beta-vanadia | rVV10 | lowest Γ-point phonon frequency excluding acoustic modes (imaginary reported as negative) 88.27 1/cm
La2AsN (P4/mmm) | r²SCAN | V/N 24.7 Å^3/atom
In2BP3 (I-4m2, No. 119) | AM05 | E_form 0.06 eV atom⁻¹
Y4SeS5 (P-1, No. 2) | PBEsol | V/N 25.6 Å^3/atom